- rubidium potassium thallium chloride Rb2KTl3Cl6 (C2/m): r2SCAN+rVV10 average on-site force constant of Rb 37 N/m, average on-site force constant of K 33 N/m, average on-site force constant of Tl 26 N/m, average on-site force constant of Cl 29 N/m
- cesium iron selenide CsFe2Se3 (Cmcm): r2SCAN+rVV10 cesium phonon band centre 56 cm⁻¹, iron phonon band centre 206 cm⁻¹, selenium phonon band centre 138 cm⁻¹
- mercury zinc sulfide HgZn2S3 (Fdd2): DFT-r2SCAN refractive index for light polarized along the a axis 2.543, n (E ∥ b) 2.530, refractive index nc (E ∥ c) 2.514
- Cu2ZnSiTe3S (Cm), mobile electrons: HSE06 + SOC (PF/τ)_max (300 K, abs(S) ≥ 100 μV/K) 2.3 ×10¹⁰ W/(m K² s), (PF/τ)_max (600 K, abs(S) ≥ 100 μV/K) 10 ×10¹⁰ W/(m K² s), (PF/τ)_max (900 K, abs(S) ≥ 100 μV/K) 27 ×10¹⁰ W/(m K² s)
- SrCa3Sn4O12 (Pm), holes: r2SCAN + SOC maximum S²σ/τ at 300 K 10 ×10¹⁰ W/(m K² s), maximum S²σ/τ at 600 K 16 ×10¹⁰ W/(m K² s), maximum S²σ/τ at 900 K 18 ×10¹⁰ W/(m K² s)
- ScGaTeO6 (P-31c), at 600 K: DFT-r2SCAN lattice heat conductivity 5.3 W/(m·K), isotopically pure κph 5.3 W/(m·K), lattice thermal conductivity at a crystallite size of 100 nm 4.0 W/(m·K), phonon thermal diffusivity Dph 1.6 mm²/s, volumetric heat capacity at constant volume 3.39 MJ/(m³ K), heat-capacity-weighted anharmonic phonon linewidth as a percentage of frequency 2.8
- K2Sb4O11 (C2/m), at 300 K: DFT-r2SCAN median mean free path of heat-carrying phonons 1.6 nm, median speed of heat-carrying phonons 1.4 km/s, median relaxation time τ of the heat carriers 1.3 ps
- CaFe2O4-type strontium scandate: DFT-HSE06 optical dielectric constant 3.89, index of refraction 1.97, refractive index anisotropy (Δn) 0.054, reflectivity below the band gap 0.107, clamped-ion polarisability 10.2 Å³ per formula unit
- Sr2MnSi2O7 melilite: r2SCAN+U percent expansion of the a axis for 1% volume expansion 0.29, Δc/c (%) per 1% ΔV/V 0.41
- barium fluoride Ba2F5 (Ibam): DFT-r2SCAN (remark: has imaginary modes) maximum imaginary frequency in the phonon spectrum (given as negative) -82 cm⁻¹
- Ca4P2O (I4/mmm), holes: HSE06 + SOC maximum S²σ/τ at 300 K 10 ×10¹⁰ W/(m K² s), maximum S²σ/τ at 600 K 30 ×10¹⁰ W/(m K² s), maximum S²σ/τ at 900 K 50 ×10¹⁰ W/(m K² s)
- zinc indium titanium oxide ZnIn2TiO6 (R3): DFT-r2SCAN (remark: signs depend on the cell's orientation) ionic contribution to the Pockels coefficient r33 14.5 pm/V, ionic contribution to the Pockels coefficient r13 5.92 pm/V, ionic contribution to the Pockels coefficient r51 2.37 pm/V, ionic contribution to the Pockels coefficient r11 -1.69 pm/V, ionic contribution to the Pockels coefficient r22 -0.75 pm/V, ionic contribution to the Pockels coefficient r41 0.30 pm/V
- cerium hafnium oxide CeHf7O16 (P1): DFT-r2SCAN optical dielectric constant 5.03, ionic dielectric constant 19.4, index of refraction 2.24, refractive index anisotropy (Δn) 0.051, reflectivity below the band gap 0.147, clamped-ion polarisability 37.7 Å³ per formula unit
- strontium lanthanum oxide SrLa2O4 (Cmcm), valence-band holes: HSE06 + SOC maximum S²σ/τ at 300 K 28 ×10¹⁰ W/(m K² s), maximum S²σ/τ at 600 K 44 ×10¹⁰ W/(m K² s), maximum S²σ/τ at 900 K 48 ×10¹⁰ W/(m K² s)
- MgO2 (Pa-3): DFT-r2SCAN wavenumber of the most intense Raman band 909 cm⁻¹, percentage of the total Raman spectral area in the strongest line 43, scattering efficiency of the strongest Raman line 190 ×10⁻⁹ per cm per sr, total Raman scattering efficiency S 450 ×10⁻⁹ per cm per sr, average high-frequency dielectric constant ε∞ 2.85
- TlAgTeO3 (Iba2): DFT-r2SCAN refractive index for light polarized along the a axis 2.305, n (E ∥ b) 2.322, refractive index nc (E ∥ c) 2.352